| formula | space group | method | enthalpy of mixing ΔH_mix from the Pm-3m end members In4CN3 and Zr4CN3 [meV/atom] |
|---|---|---|---|
| tetragonal Zr3InCN3 | P4/mmm, tetragonal | DFT (PBEsol) | 79.96 |